amorphous InGaZnO₄, Ga atom (with a share of the trapped electrons; neighbours O at 1.85, 1.86 and 1.93 Å; nearest metal Zn at 2.55 Å; 3.03 Å from the defect) at interstitial H (charge -1; as a hydroxyl; nearest metals Zn at 2.5 Å, Zn at 2.5 Å, Ga at 2.7 Å, In at 2.9 Å and Ga at 3.0 Å) | LAK on r2SCAN geometries (remark: such values missed their lab check; a learned potential made the glass; it may ionize in a larger cell; metals trap two of the electrons, and in HSE06 such forms are almost never as stable as charge +1) | gallium-71 quadrupolar coupling C_Q 14.6 MHz | quadrupolar asymmetry 0.63